DFT results

DFT-r2SCAN gives a neutral oxygen vacancy defect (Vac_O) in triclinic Zr24GeO47 in P1 a change in total cell magnetization due to one vacancy of 0.00 μ_B.

r2SCAN+rVV10 gives monoclinic Cs2ScTiO3N in P2_1/m a shear modulus G of 30 GPa and a Young's modulus E of 76 GPa.

r2SCAN+rVV10 gives rhombohedral ordered InTe0.25Se0.75 in R-3m a B_0 of 26 GPa.

r2SCAN+U predicts that trigonal Rb2MnTeO6 in P-3m1 has a volume of 16.9 Å³/atom.

r2SCAN+U predicts that cubic KWO3 in Pm-3m has a volume of 12.2 Å³/atom.

DFT-r2SCAN predicts that monoclinic WSi2P4 in P2_1/m has a density ρ of 4.50 g/cm^3, a formation energy with respect to competing phases of 61 meV atom⁻¹, a cohesive energy (E_coh) of 4.66 eV/atom and a DOS at the Fermi level of 0.08 per eV per atom.

a learned potential, on a structure that the potential relaxed and DFT didn't gives monoclinic Sc3Zr2TiC4 in C2/m a volume of the MLFF-optimized structure without DFT optimization of 14.84 Å³/atom, a formation energy from a machine-learning potential on its own relaxed structure without DFT relaxation of -0.715 eV/atom and a ML-potential decomposition energy (negative if stable, structure relaxed by the potential and not by DFT) of 73 meV atom⁻¹.

DFT-HSE06 predicts that monoclinic P15S2 in Pc has a calculated E_g (direct) of 1.10 eV.

DFT-r2SCAN gives orthorhombic Nb2C (niobium hemicarbide) in Pnnm a density ρ of 7.82 g/cm^3, a formation energy with respect to competing phases of 11 meV atom⁻¹, a cohesive energy (E_coh) of 7.41 eV/atom and a DOS at the Fermi level of 0.40 per eV per atom. Experimentally, Nb2C (hexagonal, P63/mmc) has a cohesive energy of 8.1 eV per atom (atomization energy from thermochemical data at 298 K). Experimentally, Nb2C (orthorhombic) has a density of 7.85 g/cm³ (theoretical (fully dense)).

DFT-r2SCAN gives the (001) surface of Ti2RuAu2 in I4/mmm (slab: large) an E_ads(F) from r2SCAN of -0.63 eV.

DFT-r2SCAN predicts that the (100) surface of Cr7Nb5O24 in Cmm2 has a surface formation energy of 0.92 J/m2.

DFT-r2SCAN predicts that a (10-1)-oriented monoclinic ordered In0.25Al0.75N surface in Cm has a surface formation energy of 1.94 J/m2.

DFT-r2SCAN predicts that orthorhombic ScPt7 in Cmmm has a volume of 15.5 Å³/atom.

DFT-r2SCAN gives orthorhombic TiRhSi in Pnma a heat of formation of -1.03 eV/atom.

DFT-HSE06 predicts that orthorhombic Sn2SiSe4 in P2_12_12_1 has a calculated energy gap of 1.96 eV.

DFT-HSE06 predicts that La2MgPtO6 in P21/c has a calculated E_g (direct) of 3.90 eV and a calculated E_g (with SOC) of 3.82 eV.